Computed values

HgTl₂Br₄ in C2/m, monoclinic, (001) slab, 22.2 Å film by PBEsol → IP 5.72 eV